Computed values

* Si, point defect Rh<sub>Si</sub>, charge state +1, free-carrier scattering neglected: PBEsol (partly with r²SCAN force constants) + T-matrix and Boltzmann transport (remark: the same calculation in r2SCAN missed its lab check on dopants that give free carriers; from a small supercell, whose images affect the defect strongly) threshold defect concentration (lowering the lattice thermal conductivity at 300 K by 10%) 4e+18 cm⁻³, threshold defect concentration (lowering the lattice thermal conductivity at 300 K by 50%) 9.3e+19 cm⁻³
* clean GaN (10-10) facet, reaction SiH4(g) → SiH3* + H* (dissociative adsorption; SiH3 goes to the N atom and H to the Ga atom) at two bonded surface atoms (bare Ga and bare N), 1.32 nm² surface cell: HSE06-D3(BJ)//r²SCAN+rVV10 (remark: r2SCAN+rVV10 missed its lab check on barriers) activation barrier (from the adsorbed state) 0.13 eV, transition-state energy (relative to the separated reactants) -0.44 eV, reverse barrier 2.22 eV, overall barrier (largest rise from any state to a later one) 0.13 eV
* reaction CH<sub>2</sub>* + O* → CH* + OH* on the Ni(111) surface: r²SCAN+rVV10//rev-vdW-DF2 (remark: not checked against measurements) reaction energy (each species adsorbed separately) -0.26 eV
* NiSi<sub>2</sub> [Fm-3m, No. 225], point defect Cu<sub>Ni</sub>: GGA-PBEsol (remark: not checked against measurements) change in formation energy at a hydrostatic volume change of -1.5% 74 meV, change in formation energy at a hydrostatic volume change of +1.5% -73 meV, change in formation energy at -2% biaxial strain in the (001) plane 24 meV, change in formation energy at +2% biaxial strain in the (001) plane -85 meV, change in formation energy at -1% strain under uniaxial stress along [100] 4 meV, change in formation energy at +1% strain under uniaxial stress along [100] -13 meV